Simulation summary

formula	symmetry	system	method	lowest optical phonon at the zone centre (negative if imaginary) [cm⁻¹]
GaMo2C MAX phase	P63/mmc	(0001) in-plane biaxial strain of +1%	hybrid DFT (HSE06)	83.52